Q: What does PBE give for orthorhombic PdW2B2 in Immm, orthorhombic (remark: doubtful: it includes the strain energy of another functional's geometry)?
A: The energy of formation is -0.18 eV/atom.

Task: estimate the r²SCAN result for tetragonal NbTa3C4 in P4/mmm, tetragonal.
Answer: energy of formation -0.73 eV/atom

Task: estimate the PBEsol result for cubic Pd3NiSc4Sb4 in P-43m, cubic.
Answer: energy of formation -1.04 eV/atom

Q: What does MS2 give for tetragonal WHfTaC3 in I4mm, tetragonal (remark: doubtful: it includes the strain energy of another functional's geometry)?
A: The energy of formation is -0.42 eV/atom.